Relaxed structures from a DFT study of Si on Al's site next to Ti on Al's site in AlN (P63mc)

They can include metastable forms and reference structures, such as a clean host or a free molecule. Learned potentials proposed many of the starting structures, and made any amorphous part.

A periodic cell (Al148N150SiTi, charge +1, net moment 1 μB), relaxed in r2SCAN:
300
Lattice="15.5355 0 0 -7.7677 13.4541 0 0 0 14.9367" pbc="T T T"
Al 0.011 1.795 0.002
Al 3.099 1.793 0.001
Al 6.181 1.792 0.003
Al 12.464 1.773 0.008
Al -1.556 4.48 0
Al 1.55 4.483 0
Al 4.655 4.484 0
Al 7.738 4.529 0.011
Al 10.894 4.528 0.013
Al -3.101 7.187 0.004
Al 0.001 7.174 0
Al 3.104 7.164 0.002
Al 6.204 7.188 0.003
Al 9.321 7.186 0.001
Al 1.569 9.848 0.009
Al 4.651 9.841 0.012
Al -4.66 9.867 0.001
Al -1.555 9.859 0.006
Al 7.768 9.867 0.003
Al -0.013 12.542 0.015
Si 3.135 12.524 0.012
Al 6.22 12.566 0.007
N 3.111 12.549 1.793
N -0.001 1.793 1.901
N 3.105 1.793 1.901
N 6.21 1.795 1.897
N 9.324 1.807 1.931
N 12.432 1.789 1.895
N -1.557 4.483 1.898
N 1.551 4.484 1.899
N 4.659 4.485 1.9
N 7.762 4.495 1.905
N 10.877 4.494 1.905
N -3.105 7.179 1.903
N 0 7.177 1.898
N 3.105 7.175 1.9
N 6.21 7.181 1.901
N 9.32 7.179 1.902
N -4.66 9.867 1.9
N -1.551 9.867 1.903
N 1.557 9.868 1.898
N 4.657 9.865 1.901
N 7.765 9.867 1.901
N -6.216 12.557 1.898
N -3.103 12.557 1.897
N 0.006 12.558 1.899
N 6.21 12.556 1.897
Al 1.554 0.896 2.493
Al 4.658 0.897 2.493
Al 7.765 0.91 2.491
Al 10.874 0.918 2.477
Al 13.988 0.898 2.497
Al -0.001 3.588 2.491
Al 3.105 3.587 2.491
Al 6.212 3.59 2.494
Al 9.318 3.602 2.5
Al 12.427 3.591 2.494
Al -1.554 6.278 2.491
Al 1.552 6.276 2.492
Al 4.659 6.277 2.493
Al 7.766 6.287 2.497
Al 10.876 6.288 2.497
Al -3.107 8.972 2.494
Al -0.003 8.966 2.493
Al 3.106 8.961 2.498
Al 6.217 8.968 2.497
Al 9.323 8.972 2.492
Al 4.676 11.649 2.489
Al -4.66 11.661 2.489
Al -1.556 11.66 2.495
Al 1.542 11.652 2.487
Al 7.772 11.659 2.492
N 1.552 0.896 4.391
N 4.661 0.897 4.391
N 7.765 0.896 4.391
N 10.878 0.882 4.374
N 13.981 0.896 4.391
N -0.002 3.587 4.39
N 3.106 3.588 4.39
N 6.215 3.587 4.393
N 9.322 3.593 4.397
N 12.425 3.584 4.391
N -1.554 6.278 4.39
N 1.553 6.279 4.39
N 4.66 6.279 4.391
N 7.766 6.282 4.394
N 10.875 6.281 4.395
N -3.106 8.971 4.392
N 0.002 8.971 4.39
N 3.106 8.969 4.391
N 6.212 8.973 4.392
N 9.321 8.972 4.391
N -4.66 11.662 4.388
N -1.55 11.661 4.391
N 1.564 11.666 4.376
N 4.651 11.665 4.377
N 7.764 11.661 4.389
Al 0.001 1.795 4.982
Al 3.106 1.794 4.98
Al 6.213 1.794 4.984
Al 9.321 1.794 4.971
Al 12.428 1.791 4.981
Al -1.554 4.484 4.981
Al 1.552 4.484 4.98
Al 4.659 4.484 4.98
Al 7.767 4.487 4.985
Al 10.875 4.487 4.986
Al -3.106 7.177 4.982
Al 0 7.175 4.981
Al 3.106 7.173 4.983
Al 6.212 7.176 4.983
Al 9.321 7.178 4.983
Al -4.661 9.868 4.981
Al -1.553 9.866 4.982
Al 1.555 9.865 4.979
Al 4.658 9.865 4.98
Al 7.768 9.867 4.982
Al -6.214 12.557 4.981
Al -3.107 12.558 4.981
Al 0.001 12.56 4.98
Al 3.108 12.558 4.995
Al 6.214 12.558 4.98
N -0.002 1.793 6.881
N 3.106 1.794 6.879
N 6.217 1.792 6.886
N 9.323 1.792 6.877
N 12.425 1.791 6.881
N -1.555 4.484 6.88
N 1.552 4.484 6.88
N 4.659 4.485 6.879
N 7.769 4.485 6.886
N 10.874 4.484 6.887
N -3.106 7.176 6.881
N 0 7.176 6.88
N 3.106 7.176 6.882
N 6.212 7.177 6.882
N 9.321 7.177 6.881
N -4.661 9.867 6.88
N -1.552 9.867 6.88
N 1.554 9.868 6.877
N 4.659 9.868 6.878
N 7.767 9.867 6.881
N -6.215 12.556 6.88
N -3.107 12.556 6.879
N 0.003 12.558 6.881
N 3.107 12.558 6.889
N 6.212 12.556 6.878
Al 1.553 0.896 7.468
Al 4.659 0.896 7.467
Al 7.771 0.898 7.474
Al 10.872 0.901 7.476
Al 13.981 0.896 7.469
Al -0.001 3.588 7.469
Al 3.106 3.588 7.468
Al 6.212 3.589 7.468
Al 9.321 3.585 7.474
Al 12.429 3.588 7.469
Al -1.554 6.278 7.469
Al 1.552 6.277 7.469
Al 4.66 6.278 7.469
Al 7.767 6.281 7.469
Al 10.875 6.281 7.469
Al -3.108 8.97 7.468
Al 0 8.968 7.469
Al 3.106 8.969 7.469
Al 6.214 8.97 7.469
Al 9.322 8.971 7.47
Al -4.661 11.66 7.469
Al -1.555 11.66 7.467
Al 1.551 11.657 7.47
Al 4.664 11.658 7.471
Al 7.768 11.66 7.47
N 1.552 0.896 9.368
N 4.658 0.895 9.367
N 7.773 0.897 9.387
N 10.87 0.9 9.384
N 13.98 0.894 9.373
N -0.002 3.587 9.37
N 3.106 3.587 9.368
N 6.211 3.589 9.367
N 9.321 3.582 9.385
N 12.429 3.586 9.371
N -1.554 6.278 9.37
N 1.552 6.278 9.37
N 4.659 6.279 9.369
N 7.767 6.281 9.369
N 10.874 6.281 9.368
N -3.107 8.97 9.368
N 0.002 8.969 9.371
N 3.106 8.97 9.373
N 6.212 8.971 9.371
N 9.321 8.971 9.37
N -4.661 11.66 9.37
N -1.554 11.66 9.368
N 1.553 11.655 9.368
N 4.664 11.657 9.369
N 7.766 11.661 9.372
Al 6.206 1.797 9.949
Al 3.108 12.55 9.937
Al 0.001 1.794 9.955
Al 3.105 1.794 9.955
Al 9.322 1.795 9.982
Al 12.432 1.796 9.957
Al -1.553 4.485 9.959
Al 1.552 4.483 9.957
Al 4.657 4.485 9.957
Al 7.761 4.49 9.952
Al 10.879 4.49 9.952
Al -3.107 7.177 9.956
Al -0.001 7.174 9.958
Al 3.106 7.172 9.956
Al 6.212 7.176 9.956
Al 9.321 7.177 9.957
Al -4.661 9.866 9.957
Al -1.555 9.864 9.955
Al 1.553 9.862 9.959
Al 4.661 9.863 9.957
Al 7.768 9.866 9.957
Al -0.001 12.548 9.952
Al -6.214 12.557 9.957
Al -3.108 12.557 9.957
Al 6.215 12.555 9.959
N 6.203 1.798 11.847
N 3.11 12.543 11.832
N 0 1.793 11.856
N 3.103 1.794 11.855
N 9.327 1.79 11.932
N 12.431 1.791 11.863
N -1.557 4.482 11.862
N 1.551 4.484 11.858
N 4.658 4.485 11.858
N 7.759 4.493 11.852
N 10.882 4.494 11.852
N -3.105 7.178 11.856
N 0 7.176 11.86
N 3.105 7.174 11.858
N 6.209 7.18 11.857
N 9.32 7.177 11.859
N -4.66 9.866 11.858
N -1.553 9.863 11.856
N 1.555 9.869 11.87
N 4.658 9.868 11.866
N 7.766 9.866 11.858
N 0.008 12.539 11.857
N -6.217 12.556 11.86
N -3.104 12.555 11.86
N 6.205 12.552 11.871
Al 1.553 0.896 12.445
Al 4.652 0.897 12.444
Al 7.731 0.878 12.419
Al 10.905 0.862 12.423
Al 13.991 0.897 12.445
Al -0.001 3.587 12.445
Al 3.104 3.587 12.446
Al 6.21 3.59 12.443
Al 9.321 3.63 12.427
Al 12.425 3.588 12.444
Al -1.555 6.279 12.446
Al 1.552 6.275 12.445
Al 4.659 6.277 12.446
Al 7.763 6.288 12.445
Al 10.878 6.289 12.446
Al -3.107 8.97 12.445
Al -0.003 8.967 12.445
Al 3.107 8.961 12.445
Al 6.216 8.97 12.444
Al 9.322 8.971 12.446
Al -4.661 11.659 12.446
Al -1.556 11.65 12.444
Al 1.568 11.661 12.424
Al 4.652 11.656 12.427
Al 7.769 11.657 12.445
N 10.979 0.706 14.344
N 7.677 0.832 14.305
N 1.551 0.894 14.345
N 4.643 0.893 14.344
N 13.999 0.89 14.345
N -0.004 3.585 14.347
N 3.103 3.587 14.347
N 6.215 3.587 14.347
N 12.41 3.564 14.35
N 9.319 3.716 14.329
N -1.555 6.277 14.348
N 1.551 6.277 14.346
N 4.659 6.28 14.347
N 7.755 6.308 14.346
N 10.885 6.304 14.346
N -3.104 8.974 14.346
N 0.011 8.983 14.349
N 3.107 8.963 14.347
N 6.205 8.987 14.347
N 9.319 8.977 14.347
N -1.541 11.643 14.346
N -4.661 11.66 14.346
N 7.751 11.659 14.347
N 1.656 11.707 14.379
N 4.583 11.677 14.379
Ti 9.304 1.828 14.804
Al -6.216 12.556 14.935
Al -3.106 12.555 14.934

A periodic cell (Al148N150SiTi, net moment 2 μB), relaxed in r2SCAN:
300
Lattice="15.5355 0 0 -7.7677 13.4541 0 0 0 14.9367" pbc="T T T"
Al -0.001 1.794 0.004
Al 3.107 1.794 -0.001
Al 6.212 1.793 0.001
Al 9.319 1.793 0.001
Al 12.427 1.793 0.001
Al 4.659 4.486 0.001
Al 7.766 4.485 0.002
Al 10.875 4.484 0.005
Al -3.108 7.177 0.001
Al 0 7.178 0.038
Al 6.214 7.175 -0.001
Al 9.32 7.175 -0.001
Al -4.659 9.865 0.003
Al 4.66 9.865 0
Al 7.768 9.865 0.001
Al -6.214 12.556 0.002
Al -3.107 12.557 -0.001
Al -0.001 12.556 0
Al 3.106 12.556 -0.001
Al 6.214 12.555 0
N -0.004 1.8 1.914
N 3.105 1.791 1.897
N 6.212 1.794 1.901
N 9.321 1.793 1.902
N 12.429 1.795 1.907
N -1.558 4.472 1.871
N 1.544 4.464 1.893
N 4.656 4.484 1.903
N 7.768 4.483 1.903
N 10.881 4.479 1.915
N -3.114 7.173 1.9
N 3.122 7.183 1.88
N 6.218 7.176 1.897
N 9.319 7.175 1.897
N -4.658 9.864 1.906
N -1.569 9.878 1.881
N 1.567 9.877 1.88
N 4.664 9.868 1.9
N 7.77 9.866 1.901
N -6.215 12.559 1.904
N -3.112 12.561 1.896
N 0 12.558 1.901
N 3.112 12.562 1.897
N 6.216 12.557 1.901
N -0.001 7.174 1.975
Al 1.554 0.899 2.489
Al 4.658 0.897 2.49
Al 7.765 0.896 2.491
Al 10.873 0.896 2.488
Al 13.98 0.891 2.49
Al -0.017 3.6 2.472
Al 3.104 3.582 2.491
Al 6.211 3.587 2.491
Al 9.319 3.584 2.491
Al 12.439 3.586 2.475
Al -1.582 6.249 2.498
Al 1.593 6.26 2.487
Al 4.665 6.282 2.492
Al 7.766 6.279 2.49
Al 10.867 6.281 2.492
Al -3.097 8.965 2.492
Al -0.003 9.02 2.494
Al 3.104 8.97 2.488
Al 6.215 8.969 2.49
Al 9.323 8.968 2.49
Al -4.659 11.66 2.49
Al -1.559 11.665 2.491
Al 1.557 11.664 2.492
Al 4.66 11.659 2.489
Al 7.768 11.658 2.489
N 1.727 6.187 4.337
N 0.008 9.191 4.341
N 1.539 0.911 4.393
N 4.654 0.902 4.39
N 7.767 0.905 4.391
N 10.882 0.912 4.39
N 13.981 0.889 4.392
N -0.11 3.638 4.423
N 3.1 3.558 4.391
N 6.214 3.586 4.391
N 9.333 3.584 4.392
N 12.488 3.578 4.424
N -1.762 6.043 4.377
N 4.697 6.278 4.389
N 7.768 6.276 4.389
N 10.832 6.272 4.389
N -3.095 8.948 4.397
N 3.111 8.974 4.39
N 6.22 8.971 4.391
N 9.322 8.969 4.391
N -4.664 11.661 4.392
N -1.576 11.7 4.389
N 1.576 11.705 4.389
N 4.665 11.664 4.391
N 7.77 11.66 4.39
Ti -0.015 7.181 4.761
Al -0.018 1.785 4.988
Al 3.107 1.785 4.987
Al 6.21 1.794 4.979
Al 9.319 1.792 4.982
Al 12.433 1.762 4.994
Si -1.605 4.448 4.99
Al 1.574 4.484 4.989
Al 4.655 4.486 4.975
Al 7.767 4.484 4.978
Al 10.867 4.493 4.984
Al -3.155 7.148 4.989
Al 3.145 7.172 4.984
Al 6.225 7.177 4.983
Al 9.304 7.178 4.984
Al -4.656 9.862 4.98
Al -1.556 9.91 4.983
Al 1.569 9.912 4.986
Al 4.663 9.867 4.98
Al 7.77 9.867 4.98
Al 6.218 12.547 4.982
Al -6.217 12.558 4.98
Al -3.116 12.57 4.985
Al -0.001 12.561 4.976
Al 3.117 12.571 4.983
N -1.566 4.465 6.775
N -0.005 1.793 6.879
N 3.104 1.792 6.885
N 6.211 1.794 6.88
N 9.322 1.793 6.882
N 12.429 1.788 6.885
N 1.549 4.477 6.879
N 4.657 4.484 6.878
N 7.768 4.484 6.879
N 10.875 4.482 6.878
N -3.118 7.17 6.88
N -0.004 7.175 6.945
N 3.117 7.178 6.884
N 6.218 7.176 6.884
N 9.317 7.175 6.884
N -4.661 9.865 6.88
N -1.56 9.875 6.883
N 1.563 9.878 6.886
N 4.664 9.868 6.881
N 7.769 9.867 6.881
N -6.216 12.558 6.879
N -3.112 12.561 6.885
N 0 12.56 6.88
N 3.112 12.562 6.884
N 6.216 12.556 6.881
Al -1.543 6.299 7.444
Al 1.554 0.894 7.472
Al 4.659 0.898 7.474
Al 7.765 0.896 7.469
Al 10.869 0.893 7.477
Al 13.982 0.889 7.477
Al 0.009 3.584 7.46
Al 3.107 3.588 7.471
Al 6.211 3.588 7.467
Al 9.315 3.585 7.471
Al 12.411 3.575 7.467
Al 1.543 6.293 7.456
Al 4.661 6.279 7.471
Al 7.766 6.278 7.474
Al 10.868 6.28 7.476
Al -3.103 8.97 7.467
Al 0.003 8.96 7.453
Al 3.106 8.97 7.47
Al 6.215 8.969 7.47
Al 9.322 8.97 7.471
Al -4.661 11.659 7.47
Al -1.555 11.663 7.472
Al 1.553 11.663 7.472
Al 4.661 11.658 7.472
Al 7.769 11.658 7.472
N 1.55 0.898 9.37
N 4.659 0.898 9.373
N 7.767 0.899 9.37
N 10.875 0.9 9.374
N 13.981 0.895 9.371
N -0.013 3.592 9.354
N 3.104 3.586 9.37
N 6.213 3.588 9.368
N 9.322 3.587 9.369
N 12.434 3.589 9.357
N -1.567 6.259 9.354
N 1.562 6.273 9.369
N 4.663 6.277 9.372
N 7.768 6.277 9.372
N 10.87 6.276 9.371
N -3.107 8.966 9.369
N -0.002 8.979 9.37
N 3.108 8.97 9.373
N 6.215 8.97 9.37
N 9.321 8.969 9.371
N -4.663 11.66 9.37
N -1.556 11.664 9.372
N 1.554 11.666 9.373
N 4.661 11.661 9.371
N 7.768 11.66 9.371
Al -0.001 7.175 9.925
Al -0.003 1.795 9.957
Al 3.105 1.794 9.96
Al 6.213 1.795 9.96
Al 9.319 1.794 9.962
Al 12.429 1.793 9.96
Al -1.557 4.487 9.97
Al 1.552 4.489 9.954
Al 4.659 4.485 9.958
Al 7.766 4.484 9.96
Al 10.873 4.485 9.958
Al -3.107 7.171 9.955
Al 3.106 7.174 9.957
Al 6.214 7.176 9.959
Al 9.319 7.176 9.961
Al -4.66 9.865 9.958
Al -1.551 9.867 9.957
Al 1.55 9.867 9.956
Al 4.66 9.865 9.958
Al 7.768 9.866 9.96
Al -6.215 12.557 9.961
Al -3.109 12.557 9.959
Al -0.001 12.558 9.959
Al 3.107 12.557 9.961
Al 6.214 12.554 9.963
N -0.003 7.173 11.842
N -0.002 1.795 11.855
N 3.104 1.794 11.859
N 6.213 1.795 11.859
N 9.321 1.795 11.861
N 12.429 1.795 11.858
N -1.556 4.484 11.865
N 1.55 4.483 11.857
N 4.66 4.483 11.857
N 7.768 4.483 11.86
N 10.875 4.482 11.857
N -3.106 7.172 11.857
N 3.105 7.174 11.86
N 6.215 7.176 11.859
N 9.322 7.175 11.861
N -4.662 9.866 11.857
N -1.555 9.866 11.86
N 1.552 9.867 11.859
N 4.663 9.867 11.857
N 7.768 9.867 11.86
N -6.215 12.558 11.86
N -3.11 12.558 11.859
N -0.001 12.559 11.857
N 3.108 12.559 11.86
N 6.215 12.558 11.862
Al 1.552 0.897 12.449
Al 4.659 0.897 12.447
Al 7.766 0.897 12.449
Al 10.874 0.897 12.449
Al 13.982 0.897 12.449
Al 0.001 3.586 12.447
Al 3.106 3.588 12.446
Al 6.212 3.588 12.45
Al -1.549 6.285 12.45
Al 1.546 6.282 12.446
Al 4.66 6.278 12.445
Al 7.767 6.278 12.448
Al 10.876 6.278 12.448
Al -3.108 8.969 12.444
Al -0.001 8.963 12.445
Al 3.107 8.97 12.442
Al 6.214 8.969 12.448
Al 9.322 8.97 12.449
Al -4.661 11.659 12.449
Al -1.554 11.661 12.445
Al 1.552 11.661 12.445
Al 4.66 11.659 12.448
Al 7.768 11.659 12.45
Al 9.32 3.588 12.451
Al 12.425 3.587 12.45
N 4.659 0.898 14.346
N 7.767 0.898 14.349
N 10.875 0.898 14.349
N -0.001 3.583 14.342
N 3.106 3.588 14.345
N 12.424 3.586 14.347
N 4.663 6.276 14.343
N 7.768 6.277 14.347
N 10.875 6.275 14.35
N -3.111 8.967 14.343
N 3.111 8.972 14.337
N 6.215 8.97 14.347
N 9.322 8.969 14.349
N -4.662 11.659 14.349
N -1.554 11.663 14.342
N 1.553 11.664 14.342
N 4.661 11.661 14.348
N 7.768 11.66 14.35
N 1.55 0.897 14.351
N 13.982 0.898 14.352
N 6.213 3.588 14.35
N 9.322 3.589 14.352
N -1.548 6.283 14.356
N 1.546 6.28 14.356
N 0 8.962 14.354
Al -1.554 4.483 14.919
Al 1.551 4.48 14.932
Al 3.111 7.18 14.928
Al -1.558 9.869 14.929
Al 1.558 9.868 14.929

A periodic cell (Al148N150SiTi, charge -1, net moment 3 μB), relaxed in r2SCAN:
300
Lattice="15.5355 0 0 -7.7677 13.4541 0 0 0 14.9367" pbc="T T T"
Al 3.105 1.794 0.006
Al 6.214 1.795 0.005
Al 9.323 1.798 0.004
Al -1.556 4.481 0.028
Al 1.552 4.487 -0.001
Al 4.66 4.484 0.003
Al 7.769 4.484 0.002
Al 3.104 7.175 0.005
Al 6.215 7.175 0.003
Al -4.659 9.863 0.004
Al -1.556 9.861 0.011
Al 1.552 9.866 0.003
Al 4.662 9.868 0.001
Al 7.77 9.866 0.002
Al -6.214 12.557 0.003
Al -3.108 12.556 0.007
Al -0.001 12.558 0.005
Al 3.107 12.559 0
Al 6.215 12.559 0.001
N 0.001 1.781 1.885
N 3.105 1.797 1.907
N 6.213 1.794 1.904
N 9.321 1.796 1.903
N 12.426 1.767 1.86
N -1.551 4.477 1.948
N 1.562 4.5 1.898
N 4.661 4.487 1.901
N 7.762 4.486 1.899
N 10.85 4.493 1.861
N -3.113 7.18 1.885
N 0.011 7.182 1.858
N 3.101 7.176 1.912
N 6.209 7.177 1.902
N 9.314 7.179 1.888
N -4.659 9.864 1.902
N -1.548 9.857 1.92
N 1.552 9.864 1.906
N 4.661 9.866 1.901
N 7.767 9.866 1.9
N 3.104 12.549 1.896
N -6.212 12.553 1.901
N -3.106 12.555 1.907
N -0.002 12.556 1.905
N 6.215 12.553 1.898
Al 1.549 0.894 2.497
Al 4.659 0.897 2.496
Al 7.77 0.9 2.496
Al 10.877 0.894 2.494
Al 13.977 0.901 2.487
Al 0.02 3.571 2.506
Al 3.105 3.594 2.497
Al 6.215 3.59 2.495
Al 9.324 3.596 2.509
Al 12.377 3.567 2.476
Al -1.554 6.308 2.505
Al 1.532 6.289 2.474
Al 4.658 6.278 2.491
Al 7.769 6.279 2.491
Al 10.877 6.272 2.492
Al -3.113 8.954 2.514
Al 0.006 8.952 2.482
Al 3.11 8.973 2.492
Al 6.216 8.97 2.49
Al 9.321 8.965 2.492
Al -4.661 11.654 2.496
Al -1.553 11.655 2.497
Al 1.553 11.661 2.491
Al 4.661 11.663 2.49
Al 7.768 11.66 2.492
N 12.207 3.389 4.294
N -1.381 6.64 4.34
N 10.841 0.837 4.388
N 1.565 0.872 4.393
N 4.66 0.896 4.395
N 7.763 0.895 4.395
N 13.983 0.88 4.388
N 0.117 3.516 4.357
N 3.119 3.611 4.395
N 6.207 3.591 4.394
N 9.295 3.604 4.401
N 4.641 6.284 4.393
N 7.741 6.285 4.392
N 10.807 6.314 4.367
N 1.484 6.356 4.424
N 0.063 8.945 4.427
N -3.126 8.958 4.406
N 3.12 8.977 4.394
N 6.213 8.97 4.391
N 9.307 8.981 4.392
N -1.547 11.641 4.397
N 1.545 11.649 4.391
N -4.658 11.653 4.394
N 4.66 11.654 4.393
N 7.768 11.657 4.392
Ti -1.707 4.569 4.757
Al 12.395 1.734 4.984
Al 0.007 1.788 4.983
Al 3.099 1.801 4.976
Al 6.214 1.797 4.98
Al 9.329 1.808 4.974
Al 1.537 4.475 4.99
Al 4.664 4.489 4.987
Al 7.765 4.49 4.984
Al 10.923 4.511 4.985
Al -3.093 7.085 4.992
Al 3.113 7.196 4.991
Al 6.203 7.179 4.982
Al 9.296 7.187 4.98
Si 0.04 7.255 4.988
Al -1.573 9.838 4.982
Al -4.663 9.854 4.983
Al 1.591 9.886 4.998
Al 4.673 9.871 4.984
Al 7.765 9.87 4.983
Al -6.21 12.548 4.983
Al 3.098 12.537 4.986
Al -3.107 12.551 4.979
Al -0.001 12.557 4.982
Al 6.218 12.555 4.981
N 0.023 7.202 6.776
N 0.007 1.782 6.886
N 3.108 1.796 6.88
N 6.212 1.795 6.882
N 9.318 1.791 6.881
N 12.424 1.778 6.886
N 1.565 4.492 6.883
N 4.662 4.489 6.886
N 7.757 4.488 6.887
N 10.857 4.485 6.9
N -3.113 7.193 6.903
N 3.108 7.182 6.884
N 6.208 7.179 6.883
N 9.312 7.181 6.885
N -4.666 9.871 6.886
N -1.549 9.866 6.88
N 1.564 9.873 6.891
N 4.663 9.867 6.884
N 7.765 9.868 6.884
N 3.106 12.55 6.887
N -6.212 12.553 6.884
N -3.106 12.557 6.881
N 0.001 12.556 6.883
N 6.215 12.554 6.884
N -1.533 4.48 6.992
Al 12.444 3.603 7.438
Al -1.569 6.253 7.429
Al 1.553 0.896 7.469
Al 4.659 0.898 7.467
Al 7.768 0.9 7.466
Al 10.873 0.899 7.471
Al 13.982 0.903 7.469
Al -0.007 3.589 7.461
Al 3.108 3.589 7.47
Al 6.213 3.589 7.472
Al 9.319 3.589 7.465
Al 1.56 6.273 7.461
Al 4.662 6.279 7.474
Al 7.766 6.279 7.47
Al 10.877 6.275 7.465
Al -3.112 8.971 7.468
Al 0.003 8.989 7.466
Al 3.115 8.975 7.48
Al 6.216 8.971 7.474
Al 9.321 8.97 7.471
Al -4.662 11.66 7.471
Al -1.554 11.662 7.467
Al 1.554 11.668 7.479
Al 4.663 11.663 7.473
Al 7.768 11.662 7.471
N 1.559 0.893 9.372
N 4.661 0.896 9.37
N 7.764 0.895 9.369
N 10.87 0.892 9.373
N 13.983 0.895 9.373
N 0.02 3.577 9.378
N 3.111 3.589 9.371
N 6.21 3.587 9.373
N 9.311 3.585 9.372
N 12.416 3.581 9.369
N -1.54 6.306 9.353
N 1.547 6.287 9.357
N 4.658 6.28 9.373
N 7.763 6.28 9.372
N 10.873 6.282 9.372
N -3.108 8.982 9.372
N 0.004 8.967 9.358
N 3.109 8.972 9.375
N 6.213 8.97 9.374
N 9.32 8.973 9.373
N -4.659 11.662 9.372
N -1.552 11.661 9.368
N 1.551 11.66 9.376
N 4.66 11.659 9.373
N 7.769 11.66 9.372
Al -1.552 4.487 9.903
Al 10.874 4.481 9.946
Al -3.102 7.18 9.942
Al 0.004 1.794 9.957
Al 3.107 1.794 9.958
Al 6.213 1.794 9.959
Al 9.318 1.794 9.955
Al 12.426 1.799 9.951
Al 1.552 4.483 9.955
Al 4.66 4.485 9.961
Al 7.766 4.485 9.957
Al -0.004 7.177 9.966
Al 3.105 7.177 9.958
Al 6.214 7.176 9.962
Al 9.322 7.176 9.955
Al -4.661 9.869 9.959
Al -1.555 9.867 9.955
Al 1.554 9.867 9.96
Al 4.663 9.869 9.964
Al 7.769 9.868 9.96
Al -6.213 12.557 9.96
Al -3.107 12.557 9.96
Al -0.002 12.559 9.962
Al 3.107 12.558 9.961
Al 6.215 12.56 9.958
N -1.552 4.487 11.829
N -3.105 7.178 11.849
N 0.003 1.793 11.859
N 3.109 1.794 11.859
N 6.213 1.793 11.861
N 9.317 1.791 11.854
N 12.427 1.791 11.856
N 1.557 4.489 11.856
N 4.66 4.486 11.861
N 7.763 4.486 11.856
N 10.871 4.485 11.852
N 0.002 7.178 11.863
N 3.107 7.177 11.856
N 6.211 7.177 11.861
N 9.317 7.178 11.855
N -4.661 9.868 11.859
N -1.551 9.868 11.855
N 1.553 9.866 11.858
N 4.66 9.866 11.862
N 7.767 9.867 11.86
N -6.213 12.556 11.86
N -3.106 12.557 11.861
N -0.002 12.557 11.862
N 3.106 12.554 11.859
N 6.214 12.554 11.856
Al 1.554 0.897 12.448
Al 10.872 0.898 12.442
Al 13.982 0.896 12.439
Al -0.007 3.593 12.437
Al 3.105 3.588 12.449
Al 6.214 3.588 12.449
Al 9.32 3.588 12.439
Al 12.434 3.593 12.432
Al -1.558 6.27 12.438
Al 1.556 6.278 12.446
Al 7.767 6.278 12.446
Al 10.875 6.28 12.434
Al -3.106 8.968 12.444
Al -0.002 8.972 12.449
Al 3.106 8.969 12.45
Al 9.322 8.969 12.447
Al 1.553 11.661 12.45
Al 4.661 11.662 12.448
Al 7.768 11.661 12.449
Al 4.66 0.897 12.452
Al 7.767 0.898 12.451
Al 4.659 6.279 12.45
Al 6.215 8.97 12.45
Al -4.66 11.659 12.451
Al -1.554 11.659 12.453
N 1.557 0.895 14.346
N 10.868 0.894 14.337
N 13.985 0.891 14.333
N -0.003 3.591 14.345
N 3.106 3.587 14.348
N 6.212 3.587 14.348
N 9.314 3.585 14.334
N 12.432 3.59 14.339
N -1.556 6.27 14.342
N 1.559 6.279 14.339
N 7.764 6.278 14.344
N 10.872 6.284 14.33
N -3.104 8.971 14.343
N -0.001 8.974 14.344
N 6.214 8.969 14.349
N 9.321 8.972 14.344
N 1.551 11.658 14.349
N 4.66 11.66 14.347
N 7.768 11.66 14.347
N 4.66 0.896 14.352
N 7.766 0.896 14.351
N 4.658 6.28 14.351
N 3.106 8.969 14.351
N -4.659 11.659 14.35
N -1.554 11.657 14.355
Al -0.003 1.792 14.931
Al 12.428 1.788 14.919
Al 10.868 4.488 14.919
Al -3.11 7.173 14.933
Al -0.001 7.173 14.916
Al 9.321 7.175 14.934
